First-principles data

With PET-OMat-S+D3(BJ) (machine-learned potential), we obtain for rhombohedral Al$_2$NP in R3m a lowest optical-branch frequency at the BZ center (negative for an imaginary mode) of 162.9 cm^-1.

Calculations on tetragonal ZnSnO$_2$ in P4/nmm with rev-vdW-DF2 yield a lowest optical-branch frequency at the BZ center (negative for an imaginary mode) of -131.8 cm^-1.

With DFT-PBE, we obtain for elpasolite CLLC (under 3 GPa pressure) a lowest optical-branch frequency at the BZ center (negative for an imaginary mode) of 19.78 cm^-1 and a mean high-frequency relative permittivity of 3.073.

With r2SCAN+rVV10, we obtain for hexagonal Sc$_5$AlN$_6$ in P$\bar{6}$m2 a lowest optical-branch frequency at the BZ center (negative for an imaginary mode) of 141.2 cm^-1.

Calculations on lithium niobite (LiNbO$_2$) (under biaxial strain of +1% in the (0001) plane) with MACE-MPA-0 (machine-learned potential) yield a lowest optical-branch frequency at the BZ center (negative for an imaginary mode) of 61.39 cm^-1.

With MACE-MPA-0 (machine-learned potential), we obtain for tetragonal Pb$_2$ZrHfO$_6$ in I4mm a lowest optical-branch frequency at the BZ center (negative for an imaginary mode) of -65.70 cm^-1.

With PET-OMat-S (machine-learned potential), we obtain for a two-dimensional (2D) nanosheet of ZrTiTe$_4$ (under an in-plane biaxial strain of +2.4%) a lowest optical-branch frequency at the BZ center (negative for an imaginary mode) of 28.60 cm^-1.

Calculations on a two-dimensional (2D) nanosheet of indium(III) telluride (fixed Sb$_2$Te$_3$ cell) with DFT (LDA) yield a lowest optical-branch frequency at the BZ center (negative for an imaginary mode) of -58.99 cm^-1.

With SevenNet-0 (machine-learned potential), we obtain for hexagonal HfNbN$_2$ in P$\bar{6}$m2 (under uniaxial strain of +2% in the [11$\bar{2}$0] direction, other dimensions fixed) a lowest optical-branch frequency at the BZ center (negative for an imaginary mode) of 106.8 cm^-1.

Calculations on half-Heusler ScPdSb with SevenNet-l3i5+D3(BJ) (machine-learned potential) yield a lowest optical-branch frequency at the BZ center (negative for an imaginary mode) of 172.2 cm^-1.

With PET-MAD-S 1.6 (machine-learned potential), we obtain for Zr2Si3CGe4 in R3m a lowest optical-branch frequency at the BZ center (negative for an imaginary mode) of -41.65 cm^-1.

With PBE+D3(BJ), we obtain for trigonal tellurium in P3$_1$21 (under biaxial strain of +0.8% in the (0001) plane) a lowest optical-branch frequency at the BZ center (negative for an imaginary mode) of 81.73 cm^-1.

With MACE-MPA-0+D3(BJ) (machine-learned potential), we obtain for CuAu-ordered GaAlN$_2$ a lowest optical-branch frequency at the BZ center (negative for an imaginary mode) of 245.0 cm^-1.

Calculations on rhombohedral zinc germanium nitride in R3m with PBE+D3(BJ) yield a lowest optical-branch frequency at the BZ center (negative for an imaginary mode) of 118.6 cm^-1.

Calculations on cubic In$_3$GaP$_4$ in P$\bar{4}$3m (-3% uniaxial strain parallel to [110]) with DFT-PBE yield a lowest optical-branch frequency at the BZ center (negative for an imaginary mode) of 64.92 cm^-1.

With SCAN, we obtain for CuAu-ordered Ga$_2$AsP in P$\bar{4}$m2 a lowest optical-branch frequency at the BZ center (negative for an imaginary mode) of 92.35 cm^-1.

Experimentally, BaF2 (Fm-3m) has an electronic permittivity of 2.16 and a refractive index of 1.42 (at 10000 nm). With DFT-PBE, we obtain for cubic barium fluoride in Fm$\bar{3}$m a lowest optical-branch frequency at the BZ center (negative for an imaginary mode) of 166.4 cm^-1, a mean high-frequency relative permittivity of 2.329, a n$_∞$ (orientational average) of 1.526 and a n$_e$ − n$_o$ of 0.000.

With DFT (r2SCAN), we obtain for cubic Nb$_4$GeC$_3$ in P$\bar{4}$3m a lowest optical-branch frequency at the BZ center (negative for an imaginary mode) of 119.0 cm^-1.

Calculations on VTaO4 in R-3m with DFT (r2SCAN) yield a lowest optical-branch frequency at the BZ center (negative for an imaginary mode) of 56.92 cm^-1.

With MACE-MPA-0 (machine-learned potential), we obtain for trigonal HfZrRuN$_3$ in P$\bar{3}$m1 a lowest optical-branch frequency at the BZ center (negative for an imaginary mode) of -305.8 cm^-1.

Calculations on trigonal SrMg$_2$CO in P3m1 with SevenNet-l3i5 (machine-learned potential) yield a lowest optical-branch frequency at the BZ center (negative for an imaginary mode) of 127.1 cm^-1.

Calculations on trigonal Ge$_2$Sc$_2$Te$_5$ in P$\bar{3}$m1 with DFT (LDA) yield a lowest optical-branch frequency at the BZ center (negative for an imaginary mode) of 38.67 cm^-1.

Calculations on tetragonal yttrium niobate in I$\bar{4}$m2 with MACE-MPA-0 (machine-learned potential) yield a lowest optical-branch frequency at the BZ center (negative for an imaginary mode) of -166.5 cm^-1.

With MACE-MPA-0 (machine-learned potential), we obtain for HfZrNb2O8 in Cm a lowest optical-branch frequency at the BZ center (negative for an imaginary mode) of 67.15 cm^-1.